Computed values

In5GaAl4P10 [Pm] by TPSS (remark: doubtful: it includes the strain energy of another functional's geometry) => energy of mixing from Ga3Al2P5 and In3Al2P5 in the Cm structure 4.492 meV/atom
Al2GaIn2P5 [Cm, no. 8] by GFN1-xTB (tight binding) => energy of mixing from Ga3Al2P5 and In3Al2P5 in the Cm structure -67.48 meV/atom